Calculated properties

Ru2YAsSi [I4mm] | MACE-MPA-0 (machine-learned potential) | C44 52.68 GPa | VRH Poisson's ratio 0.280 | v_L (polycrystal) 5.425 km s⁻¹ | S-wave velocity of the polycrystalline material 2.999 km s⁻¹ | Debye temperature derived from elastic moduli 384.5 K
TiRuIrIn [F-43m] | PBEsol | C44 115.4 GPa | VRH Poisson's ratio 0.304 | v_L (polycrystal) 5.414 km s⁻¹ | S-wave velocity of the polycrystalline material 2.875 km s⁻¹ | Debye temperature derived from elastic moduli 385.8 K
Zn2CdSrSi2 [P-3m1] | PET-OMat-S (machine-learned potential) | C44 10.44 GPa | VRH Poisson's ratio 0.380 | v_L (polycrystal) 3.784 km s⁻¹ | S-wave velocity of the polycrystalline material 1.663 km s⁻¹ | Debye temperature derived from elastic moduli 202.8 K
ordered Mg0.75Zn0.25Se [P-43m] | PBEsol | C44 24.58 GPa | VRH Poisson's ratio 0.350 | v_L (polycrystal) 4.466 km s⁻¹ | S-wave velocity of the polycrystalline material 2.146 km s⁻¹ | Debye temperature derived from elastic moduli 245.0 K
V4SiC2P [P-6m2] | PET-OMAD-S (machine-learned potential) | C44 201.6 GPa | VRH Poisson's ratio 0.246 | v_L (polycrystal) 8.396 km s⁻¹ | S-wave velocity of the polycrystalline material 4.875 km s⁻¹ | Debye temperature derived from elastic moduli 725.9 K
ZnCo4La2Ge3 [P-4m2] | MACE-MPA-0 (machine-learned potential) | C44 49.52 GPa | VRH Poisson's ratio 0.336 | v_L (polycrystal) 4.448 km s⁻¹ | S-wave velocity of the polycrystalline material 2.211 km s⁻¹ | Debye temperature derived from elastic moduli 287.5 K
B2 GaCo [Pm-3m], 3 GPa | r2SCAN | C44 132.8 GPa | VRH Poisson's ratio 0.321 | v_L (polycrystal) 5.939 km s⁻¹ | S-wave velocity of the polycrystalline material 3.051 km s⁻¹ | Debye temperature derived from elastic moduli 452.9 K
ordered Cd0.25Hg0.25Zn0.5Se [R3m] | SevenNet-0 (machine-learned potential) | C44 12.23 GPa | VRH Poisson's ratio 0.363 | v_L (polycrystal) 3.387 km s⁻¹ | S-wave velocity of the polycrystalline material 1.572 km s⁻¹ | Debye temperature derived from elastic moduli 176.0 K
Ca2SrF6 [P-31m] | PET-MAD-S 1.6+D3(BJ) (machine-learned potential) | C44 35.60 GPa | VRH Poisson's ratio 0.323 | v_L (polycrystal) 5.233 km s⁻¹ | S-wave velocity of the polycrystalline material 2.675 km s⁻¹ | Debye temperature derived from elastic moduli 349.3 K
BaHfAs2 [R-3m] | SevenNet-0 (machine-learned potential) | C44 31.07 GPa | VRH Poisson's ratio 0.323 | v_L (polycrystal) 3.541 km s⁻¹ | S-wave velocity of the polycrystalline material 1.810 km s⁻¹ | Debye temperature derived from elastic moduli 200.5 K
MoTaNb2 [Fm-3m] | PBEsol | C44 36.68 GPa | intraband plasma frequency ω_p (isotropic average) 8.623 eV | ρ_0λ averaged over transport directions 4.888 10⁻¹⁶ Ω m² | VRH Poisson's ratio 0.390 | v_L (polycrystal) 4.943 km s⁻¹ | S-wave velocity of the polycrystalline material 2.099 km s⁻¹
Cu2InSb [R-3m] | HSE06 (remark: doubtful: it relaxed to a cell whose proportions differ from the given one's by over 8%) | C44 1.74 GPa